Simulation summary

CoZrC(10-10) surface (P-62m, No. 189), 20.6 Å thin film
functional: DFT-HSE06
remark: doubtful: the cells may be in different spin or electronic states, so their differences needn't come from the stated change
net spin moment: 0.4 μ_B/atom